DFT results

compound	symmetry	case	functional	remark	formation energy [eV]
orthorhombic NbPtPd4	Cmmm	neutral platinum on the niobium site (PtNb), 36-atom host supercell, chemical potentials taken from the elemental phases	r2SCAN+D3(BJ)-ATM	doubtful: it includes the strain energy of another functional's geometry	1.61
orthorhombic Au8Ag3Ga2	Cmmm	neutral gold self-interstitial (Au_{i}), 26-atom host supercell, chemical potentials taken from the elemental phases	r2SCAN+SOC	doubtful: it includes the strain energy of another functional's geometry	-0.36
trigonal TiTa5Al2C4	P-3m1	neutral carbon-site vacancy (VC) (next to 3 Ta and 3 Ti), 48-atom host supercell, chemical potentials taken from the elemental phases	PET-MAD-S 1.6 (machine-learned potential)	-	1.85
TiV3C2Ge2	P3m1	neutral Ge-on-V antisite (site 2 of 3), 32-atom cell, from the pure elements	r2SCAN	-	4.92
monoclinic ScCu9Al2	C2/m	neutral aluminum on the copper site (AlCu) (7-fold site), 36-atom host supercell, chemical potentials taken from the elemental phases	r2SCAN+D3(BJ)-ATM	doubtful: it includes the strain energy of another functional's geometry	-0.73
orthorhombic Cd2BiAsO6	Cmc2_1	neutral lithium interstitial (Li_{i}), 40-atom host supercell, chemical potentials taken from the elemental phases	r2SCAN	-	-0.36
orthorhombic CdZn3Se2Te2	Pmm2	neutral zinc-site vacancy (VZn) (next to 4 Se), 32-atom host supercell, chemical potentials taken from the elemental phases	r2SCAN	-	3.16
Mg2Cd3Zn3S8	Pm	neutral F interstitial, 32-atom cell, from the pure elements	r2SCAN	-	-2.26
Ta2W2MoS10	-	neutral tantalum-site vacancy (VTa) (site 1 of 2) in a sheet, 30-atom host supercell, chemical potentials taken from the elemental phases	r2SCAN	-	6.55
orthorhombic Ag5In2Sn	Pmmm	neutral silver on the tin site (AgSn), 32-atom host supercell, chemical potentials taken from the elemental phases	r2SCAN+SOC	doubtful: it includes the strain energy of another functional's geometry	-0.40
Pd2CuIn	I4/mmm	neutral Pd-on-Cu antisite, 32-atom cell, from the pure elements	PET-OMat-S (machine-learned potential)	-	-0.24
trigonal Sc3HfSn2C2	P3m1	neutral scandium on the hafnium site (ScHf), 32-atom host supercell, chemical potentials taken from the elemental phases	r2SCAN+SOC	doubtful: it includes the strain energy of another functional's geometry	0.11